DFT results

* uncovered InP (110) crystal face, etch step HF(g) → F (on 1 In) + H (on 1 P) (HF splitting its H-F bond, starting over In and P), simulation cell of 1.47 nm²: r2SCAN+rVV10 (remark: not checked against measurements) intrinsic activation barrier (referenced to the adsorbed reactants) 0.25 eV, transition-state energy minus the sum of the isolated reactant energies -0.43 eV, reverse activation energy 0.34 eV